Ti3Ag2Al (P4/mmm, tetragonal) by hybrid DFT (HSE06) → theoretical energy gap 0.0 eV